We ran DFT-HSE06 on K4InGa3S8 (P1) (remark: doubtful: it includes the strain energy of another functional's geometry) and found that its formation energy referenced to the Pna21 phases of KInS₂ and KGaS₂ is 1.858 meV per atom.